Simulation summary

PBEsol predicts that MnFe₅GeGa (space group Amm2) has a computed electronic band gap of 0.0 eV.
PBEsol predicts that P substituting for Se (site 2 of 3) in Pb3SnSSe3 (space group Pmm2) (1 in 12) (remark: doubtful) has a substitutional energy of 1.2 eV.